Simulation summary

DFT-r2SCAN gives triclinic Ca13Ir2 [P-1, No. 2] a bulk modulus of 19 GPa.
DFT-r2SCAN gives cubic Tm3Ni6Al2 [Im-3m, No. 229] a bulk modulus of 116 GPa.
DFT-r2SCAN gives rhombohedral LaZrN2 [R-3m, No. 166] a bulk modulus of 189 GPa.
DFT-r2SCAN predicts that rhombohedral Sc8AsP3Te4 [R-3m, No. 166] has a bulk modulus of 82 GPa.
r²SCAN+U gives trigonal AlCrWO6 [P-31c, No. 163] a bulk modulus of 212 GPa.
DFT-r2SCAN predicts that Ca8NiN2 [C2/m] has a bulk modulus of 34 GPa.
r²SCAN+rVV10 gives orthorhombic C2H7N7 [Pnma, No. 62] a bulk modulus of 15 GPa.
r²SCAN+U gives trigonal HgZnNiF6 [P-31c, No. 163] a bulk modulus of 90 GPa.
DFT-r2SCAN gives LaPdGa3 [I4mm] a bulk modulus of 90 GPa.
DFT-r2SCAN gives monoclinic Ba2Pd6AgGe [C2/m, No. 12] a bulk modulus of 72 GPa.
r²SCAN+rVV10 predicts that monoclinic RbBaAsS4 [P2_1/m, No. 11] has a bulk modulus of 18 GPa.
r²SCAN+rVV10 predicts that orthorhombic HgZn3Te4 [Pmn2_1, No. 31] has a bulk modulus of 50 GPa.